First-principles data

With rev-vdW-DF2, we obtain for the cyclo-C(CH2)CHCHCHCH adsorption structure on Ir(211) a smallest bond length between C of the adsorbate and Ir of the surface of 2.12 angstrom and a largest C-C bond length inside the adsorbate of 1.48 angstrom.